Simulation summary

formula; case; theory; remark; weight of the assigned motion in the band [%]
a-SiO₂ (4.1 OH/nm²); "band of the skeletal bend at Si bonded to C, two N and O (mixed with the skeletal bend at N bonded to two C and Si; 2 modes per cell) at the reacting site after the step O-H* + SiMe2(NMe2)2 → O-SiMe(NMe2)2* + CH4, 1.5 nm² surface cell"; r2SCAN+rVV10; "one small patch, and a learned potential made the glass; the product may have lower forms"; 38
fluorinated monoclinic HfO2(-111), with 18.3 F per nm²; "band of the Hf-F stretch of F bonded to three Hf (mixed with the skeletal bend at Hf bonded to four F and three O; skeletal bend at Hf bonded to five F and three O; 3 modes per cell), 1.3 nm² surface cell"; r2SCAN+rVV10; less sure, as it couples to atoms that were held; 24